First-principles data

A15 Ti3Ir (Pm-3n), (111) surface | r2SCAN | r2SCAN energy change on adsorption of H2O without dissociation: -1.06 eV
chalcopyrite GeSb2Zn | HSE06 | calculated VBM–CBM gap: 0.61 eV
InRbTe2 (#140), temperature: 300, doping: 20 | a constant relaxation time in r2SCAN with spin-orbit coupling | CRTA Seebeck coefficient α at an n-type carrier density of 10²⁰ cm⁻³ and 300 K: -76 μV/K | Seebeck coefficient at room temperature and a hole concentration of 10²⁰ cm⁻³ in the constant relaxation time approximation: 144 μV/K
Sc3Rh2In3 (P-62m) | r2SCAN | magnetic moment: 0.00 μB/atom
As2Ru2Sr (#139) | r2SCAN | magnetic moment: 0.00 μB/atom
GeMgNi (#62) | r2SCAN | shear modulus μ: 46 GPa | E: 120 GPa
ordered Hg0.2Cd0.8Te (#82), (120)-oriented surface | r2SCAN | ionization energy: 5.42 eV
ordered InTe0.5Se0.5 (#160), (0001)-oriented surface | r2SCAN | surface energy γ: 0.03 J m-2